First-principles data

glassy CaMgSi2O6, reaction Mg-O + H2O → Mg-OH + H-O of one molecule with one Mg-O bond, at one 2.01 Å bond picked as typical, with the attacked Mg bonded to 6 O, and the leaving O to 1 Si, 2 Mg and 1 Ca at angles of 100°, 110° and 126° to the bond, with the molecule beside it, before it reacts; r2SCAN+rVV10 (remark: a learned potential made the glass; other bonds change too); Mg(attacked)–O(leaving) distance 2.00 Å; separation between the Mg under attack and the incoming molecule's O 3.17 Å; distance between the O of the molecule and the transferred H 1.01 Å; r(leaving O···transferred H) 1.53 Å
glassy MgSiO3, reaction Mg-O + HF → Mg-F + H-O of one molecule with one Mg-O bond, at one 2.02 Å bond picked for a low product, with the attacked Mg bonded to 5 O, and the leaving O to 1 Si and 2 Mg at angles of 91° and 137° to the bond, at the transition state; r2SCAN+rVV10 (remark: a learned potential made the glass; other bonds change too; a higher saddle may lie on the way); Mg(attacked)–O(leaving) distance 2.38 Å; separation between the Mg under attack and the incoming molecule's F 2.02 Å; distance between the F of the molecule and the transferred H 1.03 Å; r(leaving O···transferred H) 1.46 Å